DFT results

- CH3OH adsorbed on the Pt (111) facet: rev-vdW-DF2 closest O(ads)–Pt(surf) contact 2.31 angstrom, intra-adsorbate C–H bond length 1.10 angstrom, intra-adsorbate C–O bond length 1.45 angstrom, intra-adsorbate O–H bond length 0.98 angstrom